formula & symmetry & method & result \\
\hline
Mg$_5$Cu$_4$ & C2/m, No. 12 & DFT (r2SCAN) & average partial charge on magnesium by Bader partitioning 1.49 e; average partial charge on copper by Bader partitioning -1.86 e \\
TaVW$_4$ & P4/mmm, No. 123 & DFT (r2SCAN) & average partial charge on tantalum by Bader partitioning 0.71 e; average partial charge on vanadium by Bader partitioning 0.80 e; average partial charge on tungsten by Bader partitioning -0.38 e \\
MnNiRhIn & F$\bar{4}$3m, No. 216 & DFT (r2SCAN) & average partial charge on manganese by Bader partitioning 0.74 e; average partial charge on nickel by Bader partitioning -0.29 e; average partial charge on rhodium by Bader partitioning -0.93 e; average partial charge on indium by Bader partitioning 0.48 e \\
Cr(N$_2$H$_5$)$_2$(SO$_4$)$_2$ (chromium(II) hydrazinium sulfate) & P$\bar{1}$, No. 2 & r²SCAN+rVV10 & average partial charge on chromium by Bader partitioning 1.51 e; average partial charge on nitrogen by Bader partitioning -0.81 e; average partial charge on hydrogen by Bader partitioning 0.50 e; average partial charge on sulfur by Bader partitioning 4.05 e; average partial charge on oxygen by Bader partitioning -1.43 e \\
K$_2$Sn(SO$_4$)$_2$ & R$\bar{3}$m, No. 166 & DFT (r2SCAN) & average partial charge on potassium by Bader partitioning 0.89 e; average partial charge on tin by Bader partitioning 1.61 e; average partial charge on sulfur by Bader partitioning 4.05 e; average partial charge on oxygen by Bader partitioning -1.44 e \\
ordered Ta$_{0.5}$Nb$_{0.5}$Pd$_2$ & Pmmm, No. 47 & DFT (r2SCAN) & average partial charge on tantalum by Bader partitioning 1.32 e; average partial charge on niobium by Bader partitioning 1.24 e; average partial charge on palladium by Bader partitioning -0.64 e \\
Ca$_3$Pd$_7$In$_2$ & R$\bar{3}$m, No. 166 & DFT (r2SCAN) & average partial charge on calcium by Bader partitioning 1.40 e; average partial charge on palladium by Bader partitioning -0.70 e; average partial charge on indium by Bader partitioning 0.35 e \\
Hg$_3$Al$_2$Se$_6$ & R3, No. 146 & r²SCAN+rVV10 & average partial charge on mercury by Bader partitioning 0.42 e; average partial charge on aluminum by Bader partitioning 2.21 e; average partial charge on selenium by Bader partitioning -0.95 e \\
ScVSn & P4/nmm & DFT (r2SCAN) & average partial charge on scandium by Bader partitioning 1.47 e; average partial charge on vanadium by Bader partitioning 0.40 e; average partial charge on tin by Bader partitioning -1.87 e \\
YMgNiZn & F$\bar{4}$3m, No. 216 & DFT (r2SCAN) & average partial charge on yttrium by Bader partitioning 1.50 e; average partial charge on magnesium by Bader partitioning 1.51 e; average partial charge on nickel by Bader partitioning -1.64 e; average partial charge on zinc by Bader partitioning -1.36 e \\
Cs2SBr6 & Fm-3m & r²SCAN+rVV10 & average partial charge on cesium by Bader partitioning 0.85 e; average partial charge on sulfur by Bader partitioning 0.52 e; average partial charge on bromine by Bader partitioning -0.37 e \\
Ca$_3$Si$_9$B$_{36}$C & R3m, No. 160 & DFT (r2SCAN) & average partial charge on calcium by Bader partitioning 1.44 e; average partial charge on silicon by Bader partitioning 1.12 e; average partial charge on boron by Bader partitioning -0.33 e; average partial charge on carbon by Bader partitioning -2.47 e \\
TaCo$_2$B$_2$ & Cmc2$_1$, No. 36 & DFT (r2SCAN) & average partial charge on tantalum by Bader partitioning 1.67 e; average partial charge on cobalt by Bader partitioning -0.20 e; average partial charge on boron by Bader partitioning -0.64 e \\
La$_2$Mg$_4$RhAg & Amm2, No. 38 & DFT (r2SCAN) & average partial charge on lanthanum by Bader partitioning 1.13 e; average partial charge on magnesium by Bader partitioning 0.94 e; average partial charge on rhodium by Bader partitioning -3.36 e; average partial charge on silver by Bader partitioning -2.64 e \\
Ba$_3$Fe$_2$RuO$_9$ & P$\bar{3}$m1, No. 164 & r²SCAN+U & average partial charge on barium by Bader partitioning 1.59 e; average partial charge on iron by Bader partitioning 1.88 e; average partial charge on ruthenium by Bader partitioning 2.18 e; average partial charge on oxygen by Bader partitioning -1.19 e \\
LiPuZrS$_4$ & Imma, No. 74 & DFT (r2SCAN) & average partial charge on lithium by Bader partitioning 0.91 e; average partial charge on plutonium by Bader partitioning 1.84 e; average partial charge on zirconium by Bader partitioning 2.20 e; average partial charge on sulfur by Bader partitioning -1.24 e \\